DFT results

Q: What does an optimally tuned hybrid (PBE-based, with a spin-orbit correction) give for Cs2LaLuO4 (space group C2/m, no. 12)?
A: The calculated smallest vertical gap minus fundamental gap at the optimally tuned hybrid level is 0.02 eV.

Q: What does DFT-PBE give for K4Pd2Sn9 (space group I4mm, no. 107)?
A: The E_f is -0.29 eV/atom.

Task: estimate the r2SCAN+rVV10 result for anti-CdCl2-type Cs2O (space group R-3m).
Answer: theoretical density 4.89 g/cm³, decomposition energy (negative if stable) -151 meV per atom and cohesive energy of the solid 2.66 eV/atom
As measured, it has a density of 4.65 g/cm³ (hexagonal, 298 K) and a cohesive energy of 2.58 eV per atom (heats of formation).

Q: What does DFT (r2SCAN) give for BaMn2P2 (space group P-3m1, no. 164)?
A: The theoretical density is 4.48 g/cm³, the decomposition energy (negative if stable) is 107 meV per atom and the cohesive energy of the solid is 4.00 eV/atom.

Task: estimate the DFT-PBE result for KTlF4 (space group I4_1/a, no. 88).
Answer: net magnetic moment μ 0.00 μB per atom

Task: estimate the HSEsol result for Li2ZnGeSe4 (space group I-4, no. 82).
Answer: E_f -0.90 eV/atom

Q: What does DFT (r2SCAN) give for L21 Rh2CuSn?
A: The net magnetic moment μ is 0.00 μB per atom.

Task: estimate the DFT-PBE result for MgIn3 (space group I4/mmm, no. 139).
Answer: E_f -0.04 eV/atom

Task: estimate the DFT-PBE result for LiCuSe (space group P6_3mc, no. 186).
Answer: calculated smallest direct gap 0.34 eV

Q: What does r2SCAN+U give for BiCoO3 (bismuth cobaltite) (space group Pbcm, no. 57)?
A: The maximum magnetic moment on an individual atom is 2.73 Bohr magnetons, the net magnetization is 0.00 T and the energy of the lowest non-ferromagnetic order relative to the ferromagnetic state is -153.8 meV per magnetic atom.
In the lab, BiCoO3 (tetragonal, P4mm) shows an ordered moment of 3.24 μB (for Co).

Task: estimate the DFT-PBE result for Ti2RuSn (space group F-43m, no. 216).
Answer: net magnetic moment μ 0.50 μB per atom

Q: What does DFT (r2SCAN) give for PuNi3-type YNi3?
A: The E_f is -0.35 eV/atom.

Q: What does r2SCAN+U with independent particles and HSE06's gap, at long wavelengths give for Pb2ZrVO6 (space group I4mm, no. 107) (gap: HSE06, wavelength: 589, thickness: 500)?
A: The static refractive index in the independent-particle approximation is 2.29 and the static birefringence Δn (IPA) is 0.052.

Q: What does DFT (r2SCAN) give for LuRu2In (space group Fm-3m, no. 225)?
A: The E_f is -0.24 eV/atom.

Q: What does DFT (r2SCAN) give for NaB2F7 (space group Pc)?
A: The calculated electronic band gap is 9.11 eV.

Task: estimate the DFT (r2SCAN) result for Fe6Ge5 (space group C2/m, no. 12).
Answer: E_f 0.05 eV/atom